With B2GP-PLYP-D3(BJ)//ωB97X-D3(BJ), we obtain for the gas-phase EI fragmentation SF₃ + e⁻ → [SF₂]⁺ + F + 2e⁻ (remark: not checked against measurements) a thermodynamic energy threshold E_thr at 0 K of 12.36 eV.
With LAK on r²SCAN geometries, we obtain for an O atom (bonded to 2 In and 1 Ga; 3.70 Å from the defect) at interstitial H (charge +1; as a hydroxyl; nearest metals In at 2.5 Å, In at 2.6 Å, In at 2.8 Å, Ga at 3.1 Å and In at 3.1 Å) in amorphous In-Ga-Zn oxide (In:Ga:Zn = 4:1:1) (remark: such values missed their lab check; a learned potential made the glass) a ¹⁷O quadrupole coupling C_Q (eQV_zz/h) of 4.84 MHz.
Calculations on ZrBr₄-adsorbed hydroxylated α-Al₂O₃ (0001) surface, 15.3 bridging OH groups/nm² (associative (non-dissociative) adsorption at 0.73 nm⁻²) with RPBE-D3//r²SCAN+rVV10 (remark: not checked against measurements) yield an energy of adsorption, negative when adsorption is favorable of -2.43 eV.
With ωB97M-V//PBE0-D3(BJ), we obtain for the gas-phase reaction SiH(NMe2)3 → Si(NMe2)3 + H a bond dissociation enthalpy, ΔH_298 of 401.0 kJ mol⁻¹, a reaction free energy at 298 K and 1 bar of 362 kJ mol⁻¹, a reaction free energy at 500 K and 1 bar of 335 kJ mol⁻¹ and a reaction free energy at 700 K and 1 bar of 308 kJ mol⁻¹.
With DFT-LDA, we obtain for polar orthorhombic (Pca2_1) ZrO₂, Al on 6.25% of cation sites, Y on 6.25% of cation sites, compensating O vacancies on 3.12% of O sites (fully relaxed, one Zr₂₈Al₂Y₂O₆₂ special quasirandom structure (SQS), single-domain, x_1 along the long axis and x_3 along P, with P referenced to fluorite) (remark: not checked against measurements; a more distorted form of the stress-free polar phase is lower) a piezoelectric coefficient d33 of -5.8 pm/V, a piezoelectric coefficient d31 of -1.0 pm/V, a piezoelectric coefficient d32 of -1.9 pm/V, a piezoelectric coefficient d15 of -2.3 pm/V, a piezoelectric coefficient d24 of 11.7 pm/V and a d33,f piezo coefficient of a clamped thin film (c-axis direction) of -6.72 pm/V.
Calculations on Al_5 cluster adsorbed on Rh(111) (most favorable stacked or standing-up configuration) with GGA-PBEsol yield a shortest intracluster Al–Al distance of 2.58 Å, a closest contact with a surface Rh atom of 2.36 Å, a total Bader charge of the cluster of 4.44 e, a net Hirshfeld spin moment of the cluster of 0.0 μB and an E_adh (vs. isolated cluster at its as-adsorbed geometry, positive if bound) of 14.33 eV.
With r²SCAN + T-matrix and Boltzmann transport, we obtain for Zr on Zn's site in ZnInGaO4 (R3m) (ordered model, charge +2, no free-carrier scattering, 1e20 defects/cm³) (remark: this method missed its lab check on dopants that give free carriers; the real, disordered material conducts heat much less well) an average defect scattering rate of 0.5 THz phonons from mass contrast alone of 0.00082 ns⁻¹, an average defect scattering rate of 1 THz phonons from mass contrast alone of 0.015 ns⁻¹, an average defect scattering rate of 1.5 THz phonons from mass contrast alone of 0.092 ns⁻¹, an average defect scattering rate of 2 THz phonons from mass contrast alone of 0.47 ns⁻¹, an average defect scattering rate of 3 THz phonons from mass contrast alone of 7.2 ns⁻¹ and an average defect scattering rate of 4 THz phonons from mass contrast alone of 16 ns⁻¹.
With PBE0-D3(BJ)//ωB97X-D3(BJ), we obtain for gaseous RhCp (name: (cyclopentadienyl)rhodium) (remark: not checked against measurements) a VIE of 6.72 eV, an adiabatic ionization potential of 6.54 eV, an EA_vert of 0.60 eV, an AEA of 0.63 eV and an anion VDE of 0.66 eV.
With DD-PBE0 on HSE06 geometries, we obtain for interstitial H in cubic Y2O3 (Ia-3) (charge 0, spin 1/2, about C3 symmetry, nucleus: O with 4 Y at 2.26 to 2.32 Å and 1 H at 2.44 Å, 2.44 Å from the atom with the most spin, mean of 3 alike) (remark: this charge is never the stable one) an isotropic part of the ¹⁷O hyperfine tensor of -19.4 MHz, an anisotropic ¹⁷O hyperfine coupling constant b (A∥ = a + 2b) of -12.1 MHz, a ¹⁷O CQ of -1.08 MHz and a Voronoi spin population of the atom of 0.069 electrons.
Calculations on HCOO on Ru(0001) in the presence of preadsorbed Cp (1.9 × 10¹⁴ cm⁻²) (A = 1.59 nm²) with r²SCAN+rVV10//rev-vdW-DF2 (remark: the same calculation in rev-vdW-DF2 missed its lab check on clean surfaces) yield a reaction energy to form it from the gases H₂O, CH₄ and H₂ of 0.46 eV.
With ωB97X-D3(BJ), we obtain for gaseous OPh (name: phenoxyl radical) a lowest CH group spin population (Hirshfeld) of -0.06 and a maximum Hirshfeld spin population on a single CH group of 0.29.
With transition-state theory on r²SCAN+rVV10, we obtain for the reaction SiMe3(NMe2) → SiMe3* + NMe2* (SiMe3(NMe2) = (dimethylamino)trimethylsilane) on aminated monoclinic HfO2(001), with 3.8 bridging NH2 and 3.8 bridging OH per nm² (1.06 nm² cell, gas at 10 Pa) (remark: this method missed its lab check on sticking probabilities; the product can fall back, so it assumes a further step that takes 1 s; the slab has a lower form; with estimated vibrations) a log10 of the net rate per site in s⁻¹ at 150 °C, ignoring competing reactions of -16.8, a log10 of the net rate per site in s⁻¹ at 250 °C, ignoring competing reactions of -16.6, a log10 of the net rate per site in s⁻¹ at 350 °C, ignoring competing reactions of -16.4 and a log10 of the net rate per site in s⁻¹ at 450 °C, ignoring competing reactions of -16.3.
With r²SCAN-D4/SMD//B3LYP-D4, we obtain for Si-N bond breaking in silicon oxynitride (modeled by the cluster Si(OSiH₃)₂(OH)-NHSiH₃) by H2O with assistance from H₃PO₄ in aqueous solution (with 3 extra explicit water molecules and 1 M etchant, via an associative route) (remark: this method missed its lab check; in ωB97M-V/SMD it lies below a neighboring minimum, so is no barrier from that side) a relative free energy of the second transition structure (H transfer) at 25 °C, with the sum of the isolated reactants set to zero of 26.7 kJ mol⁻¹ and a free energy of the third transition state (Si-N bond breaking) with respect to the isolated reactants at 25 °C of 25.1 kJ mol⁻¹.
With LAK, we obtain for hexagonal B₂CaRh₃ (P6/mmm, #191) (relaxed using the r2SCAN functional) an average carrier speed at the Fermi level of 6.82 ×10⁵ m/s.
Calculations on substitutional Fe on the Ti site in rutile O₂Ti (P4₂/mnm, #136) (charge 0, spin 2, about D2h symmetry, nucleus: O with 2 Ti at 1.88 to 1.89 Å and 1 Fe at 2.05 Å, 2.05 Å from the atom with the most spin, mean of 2 alike) with PBEsol on HSE06 geometries yield an isotropic part of the ¹⁷O hyperfine tensor of -15.7 MHz, an anisotropic ¹⁷O hyperfine coupling constant b (A∥ = a + 2b) of -2.10 MHz, a ¹⁷O CQ of -2.36 MHz and a Voronoi spin population of the atom of 0.075 electrons.
Calculations on SiPh(OMe)3 adsorbed on TiN(111), with a full layer of NH in the places of the next N (coverage 0.68 per nm², intact) with r²SCAN+rVV10 (remark: an idealized termination) yield a Bader net charge on the adsorbed molecule or its fragments of -0.01 e and a work function change upon adsorption of -0.26 eV.